DFT results

GGA-PBEsol gives the neutral In vacancy (V(In)) (site 1 of 2) in trigonal Al₄In₄N₁₂ScY₃ (space group #156) (supercell size: 24 atoms, reference: pure elements) a formation energy of 4.77 eV.
MACE-MPA-0+D3(BJ) (machine-learned potential) gives neutral He at an interstitial site (Heᵢ) in monoclinic As₃Ga₅N₂ (space group #8) (supercell size: 30 atoms, reference: pure elements) a formation energy of 0.30 eV.